DFT results

| formula | space group | case | method | remark | electronic DOS in a window of about ±0.4 eV centered on the Fermi energy [states/eV per atom] |
|---|---|---|---|---|---|
| CaZrPt6 | P4/mmm | - | DFT (PBE) | doubtful | 0.635 |
| Mo₃ReS₈ | Pmm2 | Br on the S site (BrS) (site 1 of 4), doped with 3.12% bromine | vdW-DF-cx | - | 0.301 |